crystal; symmetry; system; method; average outward displacement of the defect's nearest neighbors [Å]; largest displacement of a host atom [Å]
LaAuGe; P63mc, hexagonal; neutral v_La, simulation box of 24 atoms; PBE; -0.039; 0.139
BiSeI; Pnma; neutral Bi vacancy, 24-atom cell; PBE+D3(BJ); -0.556; 1.661
GeSi3C3Sn; P3m1; neutral Si-on-Sn antisite, 32-atom cell; PBEsol; -0.139; 0.329
InGaS2; P-6m2, hexagonal; neutral v_Ga, simulation box of 32 atoms; PBE+D3(BJ); -0.032; 0.534
GeSi5N8; F-43m, cubic; neutral Ge_Si (6-fold site), simulation box of 28 atoms; PBEsol; 0.064; 0.075
ZrSnS3Se; P3m1, trigonal; neutral v_Se, simulation box of 24 atoms; r²SCAN+D3(BJ); -0.002; 0.645
TiO2 (titanium(IV) oxide); C2221, orthorhombic; neutral v_O (site 1 of 3), simulation box of 36 atoms; PBE; -0.148; 0.216
Al2PAs; P3m1, trigonal; neutral P_Al (site 3 of 6), simulation box of 48 atoms; r²SCAN; 0.053; 0.058
TaNbO5; Cm, monoclinic; neutral v_Ta, simulation box of 28 atoms; PBE; -0.080; 1.289
Ge3Si3N8; C2, monoclinic; neutral v_Ge (site 2 of 2), simulation box of 28 atoms; PBEsol; 0.069; 0.154
TaSiC2; P63mc, hexagonal; neutral Si_C (next to 3 Si and 1 Ta), simulation box of 32 atoms; PBEsol; 0.286; 0.552
Ga6AlAs7; Cm, monoclinic; neutral v_As (site 6 of 7), simulation box of 42 atoms; PBEsol; -0.266; 0.560